Computed values

At the r²SCAN+rVV10 level, Re on Bi's site in rhombohedral Bi2Te3 (space group R-3m) shows a dNN(Re–Te) at q = +1 of 2.75 Å, a magnitude of the Re displacement from its lattice site for defect charge +1 of 0.25 Å, a dNN(Re–Te) at q = 0 of 2.73 Å and a magnitude of the Re displacement from its lattice site for defect charge 0 of 0.26 Å.